compound; case; method; remark; result
the aqueous oxidation of the Al-P bond of Al(OH)2(H2O)-PH2 (a cluster model of AlP) by H2O2; 3 further explicit waters, etchant at 1 mol/L, multistep oxidation; ωB97M-V/SMD//B3LYP-D4; "this method missed its lab check; includes the metal's uptake of water; the metal may hold too few waters"; "third-intermediate free energy relative to infinitely separated reactants (non-water ligand added to the metal, bond still intact, T = 25 °C) -46.8 kJ mol⁻¹; relative Gibbs energy of the post-reaction complex (25 °C, separated reactants as zero) -426.1 kJ mol⁻¹"
aqueous cleavage of the Si-O bond of Si(NH2)2(OH)-OSiH3 (a cluster model of silicon oxynitride) by HO2⁻ (keeping its O-O bond); associative pathway, 3 additional explicit waters, etchant concentration 1 mol/L; LC-ωPBE-D3(BJ)/SMD//B3LYP-D4; this method missed its lab check; "Int3 adduct free energy vs. free reactants (25 °C) 13.0 kJ mol⁻¹; G(TS4) − G(separated reactants) for Si-O cleavage at 25 °C 51.5 kJ mol⁻¹; relative Gibbs energy of the post-reaction complex (25 °C, separated reactants as zero) 15.2 kJ mol⁻¹"
SiF₃-NHSiH₃ + HF reaction in water (Si–N bond breaking, silicon nitride cluster model); associative pathway, 4 additional explicit waters, etchant concentration 1 mol/L; DLPNO-CCSD(T)/CBS//B3LYP-D4 plus ωB97M-V/SMD solvation; this method missed its lab check; "Int3 adduct free energy vs. free reactants (25 °C) -48.6 kJ mol⁻¹; free energy of the fourth transition state (Si–N bond breaking with hydrogen transfer) with respect to the isolated reactants at 25 °C -1.7 kJ mol⁻¹; relative Gibbs energy of the post-reaction complex (25 °C, separated reactants as zero) -56.8 kJ mol⁻¹"
Si–Si bond breaking by F⁻ attack on Si(SiH₃)F₂-SiH₃ in water (cluster model for Si); associative pathway, 6 additional explicit waters, etchant concentration 1 mol/L; ωB97M-V/C-PCM//B3LYP-D4; this method missed its lab check; "ΔG(INT3) vs. separated reactants (bond broken, new group on the center, 25 °C) 28.9 kJ mol⁻¹; ΔG(isolated reactants → TS4 with 2 H transfers) at 25 °C 26.8 kJ mol⁻¹; relative Gibbs energy of the post-reaction complex (25 °C, separated reactants as zero) -139.0 kJ mol⁻¹"
Si–O bond scission in aqueous Si(OSiH₃)₃-OH, a molecular model of SiO₂, by H2O with the aid of NH₃; associative pathway, 3 additional explicit waters, etchant concentration 1 mol/L; ωB97M-V/SMD//B3LYP-D4; "this method missed its lab check; a structure keeps a stray imaginary mode"; Int3 adduct free energy vs. free reactants (25 °C) 50.4 kJ mol⁻¹
neutral Si–Ge bond hydrolysis in Si(OH)₃–Ge(GeH₃)₃ (SiGe cluster model) in water; neat H₂O, associative path, 3 added explicit H₂O; ωB97M-V/C-PCM//B3LYP-D4; this method missed its lab check; "ΔG(INT3) vs. separated reactants (bond broken, new group on the center, 25 °C) 43.7 kJ mol⁻¹; Gibbs free energy of the fourth transition state (H transfer) relative to the separated reactants at 25 °C 37.5 kJ mol⁻¹; relative Gibbs energy of the post-reaction complex (25 °C, separated reactants as zero) -59.8 kJ mol⁻¹"
aqueous cleavage of the Si-N bond of Si(OPO(OH)2)(OH)2-NHSiH3 (a cluster model of nitride in phosphoric acid) by HF with H3PO4; 3 extra explicit H2O, [preassociated etchant] = 1 M, associative mechanism; r2SCAN-D4/SMD//B3LYP-D4; this method missed its lab check; "Int3 adduct free energy vs. free reactants (25 °C) -56.6 kJ mol⁻¹; G(TS4) − G(separated reactants) for Si-N cleavage at 25 °C -31.6 kJ mol⁻¹; relative Gibbs energy of the post-reaction complex (25 °C, separated reactants as zero) -102.1 kJ mol⁻¹"